Hf6ZrTi2 in P6/mmm by r2SCAN meta-GGA → unsigned on-site spin magnetic moment (Ti, w/ SOC) 0.87 μ_B
Li3Cr2US6 in C2/m by r2SCAN meta-GGA → unsigned on-site spin magnetic moment (Cr, w/ SOC) 3.08 μ_B, unsigned on-site spin magnetic moment (U, w/ SOC) 2.00 μ_B, total spin magnetization with SOC 8.88 μB per formula unit
CoMnTeO6 in P42nm by r2SCAN+U → unsigned on-site spin magnetic moment (Co, w/ SOC) 2.52 μ_B, unsigned on-site spin magnetic moment (Mn, w/ SOC) 2.81 μ_B, total spin magnetization with SOC 6.00 μB per formula unit
Rb4Ac3PuO8 in R-3m by r2SCAN meta-GGA → unsigned on-site spin magnetic moment (Pu, w/ SOC) 4.28 μ_B, total spin magnetization with SOC 4.85 μB per formula unit